Q: What does DFT (PBEsol) give for CoFeCrYC [Pmmm]?
A: The mean atomic volume is 12.0 Å3/atom.

Q: What does hybrid DFT (HSE06) give for Pb2HgSe2Cl2 [C2/m] (remark: doubtful: it relaxed to a cell whose proportions differ from the given one's by over 8%)?
A: The mean atomic volume is 35.0 Å3/atom.

Task: estimate the DFT (PBEsol) result for ZnTi₂N [R3̄m].
Answer: mean atomic volume 12.7 Å3/atom

Q: What does DFT (PBEsol) give for Ti₂Sn₂CaSr₂BaO₁₂ [R3m]?
A: The mean atomic volume is 12.7 Å3/atom.